Simulation summary

With HSE06, we obtain for RhZnSb in F-43m a DOS within ~0.2 eV of E_F of 0.411 states/eV per atom and an average Fermi velocity of 10.19 10⁵ m/s.
Calculations on the (100) facet of praseodymium ruthenium phosphide PrRu2P2 in I4/mmm (t_film = 6.0 Å) with PBEsol yield a DOS within ~0.2 eV of E_F of 1.534 states/eV per atom, an electron spin polarization in an energy window around E_F of 61.90 % and a maximum site-projected spin moment of 2.170 μB.
With HSE06, we obtain for the (110) facet of Ti-Ni-Cu compound TiNi2Cu in P4/mmm (t_film = 4.3 Å) a DOS within ~0.2 eV of E_F of 0.347 states/eV per atom.
Calculations on the (110) facet of Ag-In compound AgIn4 in I4/m (t_film = 19.5 Å) with optB88-vdW (remark: doubtful: the k-mesh, or the interpolation on it, may be too coarse) yield a DOS within ~0.2 eV of E_F of 0.440 states/eV per atom.
With PBEsol, we obtain for the (100) surface of Y3Pd2 in P4/mbm (7.7 Å film) a DOS within ~0.2 eV of E_F of 1.169 states/eV per atom.
With LDA, we obtain for a (010) surface slab of Ta-W-Mo compound TaW2Mo (roughly 11 angstroms thick, using the ordered phase's crystallographic axes, outermost molybdenum atoms replaced by titanium) a DOS within ~0.2 eV of E_F of 0.782 states/eV per atom.
Calculations on the Hf-Pt-Pd-Cu compound HfPtPdCu in I-4m2 with HSE06 yield a DOS within ~0.2 eV of E_F of 0.305 states/eV per atom and an average Fermi velocity of 6.635 10⁵ m/s.
With HSE06, we obtain for Ta2CoSi2 in C2/m a DOS within ~0.2 eV of E_F of 0.259 states/eV per atom.
Calculations on the (110) surface of YbGa in Pm-3m (12.4 Å film) with r2SCAN (remark: doubtful: two programs disagree under PBEsol) yield a DOS within ~0.2 eV of E_F of 0.388 states/eV per atom.
Calculations on the (110) surface of Y5ScCu4 in P4/mmm (9.7 Å film) with HSE06 yield a DOS within ~0.2 eV of E_F of 0.796 states/eV per atom.
With r2SCAN, we obtain for the (100) facet of Hf-In-Ga compound Hf2In4Ga in P4/mbm (t_film = 10.0 Å) a DOS within ~0.2 eV of E_F of 0.700 states/eV per atom.
Calculations on AlIn4N2As3 in R3m with PBEsol yield a DOS within ~0.2 eV of E_F of 0.144 states/eV per atom, a Hill shear modulus of 28.26 GPa, a Young's modulus (Voigt–Reuss–Hill average) of 75.30 GPa, a C11 of 113.9 GPa, a C12 of 51.50 GPa and a C13 of 48.89 GPa.
With HSE06, we obtain for the vanadium molybdenum nitride VMoN2 in P-6m2 a DOS within ~0.2 eV of E_F of 0.398 states/eV per atom and an average Fermi velocity of 5.122 10⁵ m/s.
Calculations on the (100) facet of Sr-Zn-Al compound SrZn2Al5 in Immm (t_film = 10.4 Å) with vdW-DF3-opt2 yield a DOS within ~0.2 eV of E_F of 0.335 states/eV per atom.
Calculations on the Ca-Y-Rh compound CaY4Rh5 in P4/mmm with HSE12s yield a DOS within ~0.2 eV of E_F of 0.337 states/eV per atom.
With r2SCAN, we obtain for the (001) facet of Mg-Rh-Zn compound MgRhZn in I4/mmm (t_film = 6.8 Å) (remark: doubtful) a DOS within ~0.2 eV of E_F of 0.305 states/eV per atom.